Calculated properties

Compound & Space group & Case & experiment & Method & Remark & Surface energy per unit area [J/m^2] \\
\hline
ZrGa2-type TiAl$_2$ & - & (010) surface plane, 6.0 Å film & - & GGA-PBEsol & - & 1.75 \\
ordered Ta$_{0.5}$Nb$_{0.5}$C & P-6m2 & (11-20) surface plane, 9.1 Å film & - & RPBE & doubtful: it includes the strain energy of another functional's geometry & 2.45 \\
Mg2Zn & C2/c & (001) surface, 12.4 Å film & - & GGA-PBEsol & doubtful: it includes the strain energy of another functional's geometry & 0.69 \\
Au1 Cu1 Sn2 & P-3m1 & (11-20) surface plane, 4.3 Å film & - & PET-MAD-S 1.6 (machine-learned potential) & - & 0.76 \\
Ge1 Mo1 Si1 & Pmn2$_1$ & (100) surface plane, 5.0 Å film & - & MACE-MPA-0 (machine-learned potential) & - & 1.96 \\
MoN & P63/mmc & (10-10) surface, 4.9 Å film & - & r2SCAN meta-GGA & doubtful: it includes the strain energy of another functional's geometry & 2.10 \\
InGaAl2P4 & Cm & (010) surface, 9.8 Å film & - & LAK & doubtful: it includes the strain energy of another functional's geometry & 0.93 \\
Pt2Mo-type VNi$_2$ & - & (010) surface plane, 7.0 Å film & - & PET-OMat-S (machine-learned potential) & - & 2.81 \\
YSc2InN4 & I4/mmm & (100) surface, 4.6 Å film & - & GGA-PBEsol & - & 0.98 \\
dhcp cobalt & P6$_3$/mmc & (0001) surface plane, 6.1 Å film & Co (phase not stated): mean surface energy = 2.282 J/m² (high temperature, printed temperature unit doubtful) & GGA-PBE & - & 2.14 \\
Ge1 Se1 Sn2 Te2 & P3m1 & (11-20) surface plane, 6.5 Å film & - & GGA-PBE & - & 0.30 \\
monoclinic hafnium oxide & P2$_1$/c & (001) surface plane, 5.2 Å film & - & DFT-LDA & doubtful: it includes the strain energy of another functional's geometry & 1.75 \\
Cr1 Hf1 N3 Ti1 & I4mm & (110) surface plane, 6.5 Å film & - & GGA-PBEsol & - & 1.37 \\
delta′-Ti2N & I41/amd & (001) surface, 8.9 Å film & - & GGA-PBE & - & 1.88 \\
Al3 As1 P2 & Imm2 & (010) surface plane, 11.8 Å film & - & PBE+D3 & doubtful: it includes the strain energy of another functional's geometry & 1.13 \\
Cd1 Cl1 H1 O1 & P6$_3$mc & (11-20) surface plane, 7.3 Å film & - & GGA-PBEsol & - & 0.40 \\